Computed values

Calculations on a single Mn adatom at a type-A step edge (square microfacet) of Zn(0001) with transition-state theory on r²SCAN+rVV10 (remark: this method missed its lab check on barriers; the adatom is metastable, as it's lower once it enters or rearranges the surface; only a scale, as the barrier is under 3 kT) yield a ledge-diffusion hop rate per path along the step bottom at 250 °C of 2e+11 s⁻¹ and a ledge-diffusion hop rate per path along the step bottom at 400 °C of 3.6e+11 s⁻¹.
With transition-state theory on r²SCAN+rVV10 with PBEsol's prefactor, we obtain for a single zinc adatom at the B-type step edge, with its triangular microfacet, on titanium (0001) (remark: this method missed its lab check on barriers) a ledge-diffusion hop rate per path along the step bottom at 25 °C of 260000 s⁻¹, a ledge-diffusion hop rate per path along the step bottom at 100 °C of 6.4e+06 s⁻¹, a ledge-diffusion hop rate per path along the step bottom at 250 °C of 2.4e+08 s⁻¹ and a ledge-diffusion hop rate per path along the step bottom at 400 °C of 1.8e+09 s⁻¹.
With transition-state theory on PBEsol, we obtain for a single titanium adatom at the B-type step edge, with its triangular microfacet, on ruthenium (0001) (remark: the same calculation in r2SCAN+rVV10 missed its lab check on barriers) a ledge-diffusion hop rate per path along the step bottom at 25 °C of 8.3e+08 s⁻¹, a ledge-diffusion hop rate per path along the step bottom at 100 °C of 4.1e+09 s⁻¹, a ledge-diffusion hop rate per path along the step bottom at 250 °C of 2.6e+10 s⁻¹ and a ledge-diffusion hop rate per path along the step bottom at 400 °C of 7.1e+10 s⁻¹.
Calculations on a single Ir adatom at a type-A step edge (square microfacet) of Hf(0001) with transition-state theory on RPBE with PBEsol's prefactor (remark: the same calculation in r2SCAN+rVV10 missed its lab check on barriers; the program warned about an electronic state; the slab's magnetism may be an artefact) yield a ledge-diffusion hop rate per path along the step bottom at 25 °C of 0.023 s⁻¹, a ledge-diffusion hop rate per path along the step bottom at 100 °C of 15 s⁻¹, a ledge-diffusion hop rate per path along the step bottom at 250 °C of 25000 s⁻¹ and a ledge-diffusion hop rate per path along the step bottom at 400 °C of 1.6e+06 s⁻¹.
With transition-state theory on r²SCAN+rVV10 with PBEsol's prefactor, we obtain for a single palladium adatom at the B-type step edge, with its triangular microfacet, on rhodium (111) (remark: this method missed its lab check on barriers; the slab's magnetism may be an artefact) a ledge-diffusion hop rate per path along the step bottom at 25 °C of 320 s⁻¹, a ledge-diffusion hop rate per path along the step bottom at 100 °C of 29000 s⁻¹, a ledge-diffusion hop rate per path along the step bottom at 250 °C of 5.1e+06 s⁻¹ and a ledge-diffusion hop rate per path along the step bottom at 400 °C of 8.9e+07 s⁻¹.
With transition-state theory on RPBE with PBEsol's prefactor, we obtain for a single W adatom at a close-packed step on the Ta(110) surface (remark: the same calculation in r2SCAN+rVV10 missed its lab check on barriers) a ledge-diffusion hop rate per path along the step bottom at 25 °C of 11 s⁻¹, a ledge-diffusion hop rate per path along the step bottom at 100 °C of 2000 s⁻¹, a ledge-diffusion hop rate per path along the step bottom at 250 °C of 730000 s⁻¹ and a ledge-diffusion hop rate per path along the step bottom at 400 °C of 1.9e+07 s⁻¹.
With transition-state theory on r²SCAN+rVV10, we obtain for a single antimony adatom at the B-type step edge, with its triangular microfacet, on iridium (111) (remark: this method missed its lab check on barriers; the program warned about an electronic state) a ledge-diffusion hop rate per path along the step bottom at 25 °C of 3.1 s⁻¹, a ledge-diffusion hop rate per path along the step bottom at 100 °C of 690 s⁻¹, a ledge-diffusion hop rate per path along the step bottom at 250 °C of 320000 s⁻¹ and a ledge-diffusion hop rate per path along the step bottom at 400 °C of 9.8e+06 s⁻¹.
With transition-state theory on r²SCAN+rVV10 with PBEsol's prefactor, we obtain for a single Fe adatom at a type-A step edge (square microfacet) of Pd(111) (remark: this method missed its lab check on barriers; the adatom is metastable, as it's lower once it enters or rearranges the surface; the slab's magnetism may be an artefact) a ledge-diffusion hop rate per path along the step bottom at 25 °C of 680 s⁻¹, a ledge-diffusion hop rate per path along the step bottom at 100 °C of 66000 s⁻¹, a ledge-diffusion hop rate per path along the step bottom at 250 °C of 1.2e+07 s⁻¹ and a ledge-diffusion hop rate per path along the step bottom at 400 °C of 2.2e+08 s⁻¹.